First-principles data

Task: estimate the ωB97X-D3(BJ) result for the transition structure for the gas-phase conversion of HfI4 and Si(CH3)(OSiH3)3 into Hf(CH3)I3 and SiI(OSiH3)3 (singlet path; second reactant: a molecular model of a methyl; surface modeled: a low-k organosilicate) (remark: another of the model's groups binds in the highest saddle, which may lie too low).
Answer: Hf–O Mayer BO (additional inter-reactant bond) 0.35 and net charge of the first reactant fragment from Hirshfeld population analysis 0.04 e